Calculated properties

With r2SCAN meta-GGA, we obtain for W3Mn20C6 (No. 166) a shortest Mn–C bond length of 2.01 Å and a shortest W–Mn bond length of 2.48 Å.